Computed values

CoPd3 in P4/mmm, +2% biaxial strain in the (001) plane | CHGNet 0.3.0 (machine-learned potential) (remark: without LO-TO splitting) | highest-frequency Γ mode without LO–TO splitting 160 cm^-1
Ta8Hg in I4/mmm | mTASK | electronic DOS in a window of about ±0.2 eV centered on the Fermi energy 0.678 states/eV per atom